{"compound": "GeS2 glass", "system": "reaction S-S + H2 → S-H + H-S of one molecule with one S-S bond, at one 2.05 Å bond picked for a low transition state and as typical, with the attacked S bonded to 1 S and 1 Ge, and the leaving S to 1 S and 1 Ge at an angle of 100° to the bond, in the product", "method": "r2SCAN+rVV10", "remark": "a learned potential made the glass", "net Bader charge of the sulfur atom under attack [e]": -0.29, "Bader charge q(S) of the leaving atom [e]": -0.30, "q_Bader(attacking H of the molecule) [e]": -0.01, "atoms-in-molecules (AIM) net charge of the transferred hydrogen [e]": -0.01}